First-principles data

| Compound | Space group | Case | Functional | Remark | Result | measured |
|---|---|---|---|---|---|---|
| Ta2Cu | P21/m | - | DFT-PBEsol | without LO-TO splitting | highest zone-center phonon 216 cm-1 | - |
| Ge1 Mg1 O3 | #11 | - | HSE06+BSE | - | binding energy of the lowest direct exciton 0.836 eV; energy of the lowest bright exciton 4.196 eV; refractive index at 589 nm with excitons 1.798 | Ge1 Mg1 O3 (phase not stated): refractive index = 1.759 (at 589 nm, greatest principal value) |
| Al2 Ru3 W1 | #123 | +2% (100) biaxial strain, out-of-plane dimension fixed | DFT-r2SCAN | without LO-TO splitting | highest zone-center phonon 335 cm-1 | - |
| Al1 Cu1 In1 Li1 Te4 | #82 | uniaxial strain ∥ [110]: +2% | DFT-r2SCAN | - | volume 30.3 Å³/atom | - |
| La1 Lu1 O3 | #187 | - | DFT-PBEsol | - | lowest optical phonon at the zone centre (negative if imaginary) 83.29 cm⁻¹; mean electronic relative permittivity 3.736; mean lattice thermal conductivity at 300 K 11.16 W/(m K); lattice thermal conductivity across the c axis at 300 K 9.232 W/(m K); lattice thermal conductivity along the c axis at 300 K 15.01 W/(m K); mean lattice thermal conductivity at 300 K with a single isotope of each element 11.16 W/(m K) | - |
| Ba1 Br6 Ni1 | #166 | - | DFT-HSE06 | doubtful | calculated band gap 0.72 eV | - |
| chalcopyrite CuInS$_{2}$ | #122 | biaxially strained by -2% in the (100) plane | MGGAC | - | calculated band gap 0.67 eV | unstrained CuInS2 (chalcopyrite, I-42d): band gap = 1.5 eV (298 K) |
| Cu2 Ni1 | #164 | - | SevenNet-l3i5 (machine-learned potential) | - | formation energy 0.01 eV/atom | - |
| ordered Al$_{0.6}$In$_{0.4}$P$_{0.8}$Sb$_{0.2}$ | #1 | - | DFT-r2SCAN | doubtful | electron effective mass 0.35 m_e | - |
| Rb2Pt | Fm-3m | - | LC-ωPBE | - | calculated band gap 6.03 eV | - |
| Ag1 Sb1 Se2 | #62 | lattice parameters set to AgSbS$_{2}$ values | BLYP | - | calculated band gap 0.83 eV | unstrained Ag1 Sb1 Se2 (Fm-3m): band gap = 0.58 eV (298 K) |
| In3AlN2SbP | Cm | - | DFT-PBEsol | - | lowest optical phonon at the zone centre (negative if imaginary) 48.23 cm⁻¹ | - |
| Ca1 Cd1 O3 Zn1 | #11 | - | DFT-HSE06 | - | formation energy -1.81 eV/atom | - |
| Hf1 Rh4 Ta3 | #8 | +1.6% (001) biaxial strain, out-of-plane dimension fixed | optB86b-vdW | - | density of states within about 0.2 eV of the Fermi level 0.820 states/eV per atom | - |
| Cr3SnGe2 | P6/mmm | - | PBEsol+SOC | - | density of states within about 0.2 eV of the Fermi level 0.922 states/eV per atom | - |
| Pd2B | C2/m | on the lattice of Ni2B | r2SCAN+rVV10 | - | calculated band gap 0.00 eV | - |
| chalcopyrite CuBSe$_{2}$ | - | biaxially strained by +1.5% in the (001) plane | HSE12 | - | calculated band gap 2.61 eV | - |
| B3 Ca4 Li1 N6 | #229 | - | HLE16 | - | mean electronic relative permittivity 3.849; long-wavelength refractive index (mean over directions) 1.962; birefringence (extraordinary less ordinary index) 0.000 | - |
| Mo3S2SeTe3 | Cm | at 6 GPa | r2SCAN+D3(BJ) | - | longest distance from Mo to its first shell of neighbours 2.701 Å; change in volume -9.591 % | - |
| O3 Pb1 Ta1 | #221 | - | TPSS | - | formation energy -2.09 eV/atom | - |
| Ca2 Fe1 O3 | #164 | - | DFT-r2SCAN | - | magnetic moment 0.67 μB/atom | - |
| ordered Mg$_{0.5}$Cd$_{0.5}$SnSb$_{0.5}$As$_{1.5}$ | #8 | - | DFT-r2SCAN | - | density 5.070 g/cm³; mean distance to the nearest neighbour 2.635 Å; lattice constant a 8.626 Å; lattice constant b 8.727 Å; lattice constant c 7.607 Å; β of the conventional cell 124.5 ° | - |
| Cu3 Si1 | #221 | lattice parameters set to Ni$_{3}$Si values | DFT-PBEsol | - | resistivity at 300 K 3.4 μΩ cm | Cu3 Si1 (phase not stated): resistivity = 53 μΩ cm (film, 293 K) |
| I4 In1 Na2 Tl1 | #10 | - | r2SCAN50 | - | calculated smallest direct gap 5.227 eV | - |
| Br1 Cl1 H2 O2 Pb1 Sr1 | #8 | uniaxial strain ∥ [100]: +2% | DFT-r2SCAN | - | energy relative to the unstrained cell 0.792 meV/atom; uniaxial stress, positive in tension 0.671 GPa | - |
| B4 Mo1 Nb1 W2 | #38 | - | r2SCAN+D3(BJ) | - | volume 10.4 Å³/atom | - |
| Ca2 Hf3 O8 | #12 | [100]–[010] shear strain: +2.25% | DFT-r2SCAN | - | static dielectric constant 14.6 | - |
| Ti1 V4 W1 | #216 | biaxially strained by -2% in the (001) plane | DFT-r2SCAN | - | density of states within about 0.2 eV of the Fermi level 1.424 states/eV per atom; energy relative to the unstrained cell 8.700 meV/atom; mean in-plane stress, positive in tension -5.461 GPa | - |
| Ag2 Se2 Sr1 | #164 | - | DFT-PBEsol | - | calculated band gap 0.41 eV | - |
| ordered AlAs$_{0.4}$P$_{0.6}$ | #160 | biaxially strained by +1.5% in the (0001) plane | DFT-PBEsol | - | lowest optical phonon at the zone centre (negative if imaginary) 59.27 cm⁻¹; mean electronic relative permittivity 8.840; long-wavelength refractive index (mean over directions) 2.973; birefringence (extraordinary less ordinary index) -0.030 | - |
| Cl1 O1 Sc1 | #59 | - | rVV10 | - | calculated band gap 4.15 eV | - |
| Au1 Ga1 Zr2 | #65 | - | DFT (LDA) | - | calculated band gap 0.00 eV | - |